With r2SCAN, we obtain for a C dangling bond with three Si neighbors and an added F atom near the 4H-SiC(11-20)/SiO2 interface (site 0.9 Å into 4H-SiC from slab interface 1) (remark: one site in one model; shallow levels aren't counted; a lower structure may be missing) a stable charge across the gap of 4H-SiC of 0.00 e.